CdHg<sub>2</sub>Zn<sub>2</sub>Te<sub>5</sub> (R3m), (010) facet, film 8.9 angstroms in thickness by r²SCAN+SOC (remark: doubtful: it includes the strain energy of another functional's geometry) => specific surface energy 0.20 J m⁻²
Mo<sub>2</sub>C (R-3m), (11-20) facet, film 10.4 angstroms in thickness by r²SCAN+SOC => specific surface energy 3.36 J m⁻²